Calculated properties

According to r²SCAN+rVV10 with HSE06 band edges, an orthorhombic MgB7 (011)/monoclinic AlWO4 (20-1) stack has an E_v(film) - E_v(substrate) of 0.888 eV and an E_c(film) - E_c(substrate) of 0.711 eV.
According to r²SCAN+rVV10 with HSE06 band edges, a cubic CaSe (100)/monoclinic GaTe (20-1) stack has an E_v(film) - E_v(substrate) of -0.138 eV and an E_c(film) - E_c(substrate) of 1.06 eV.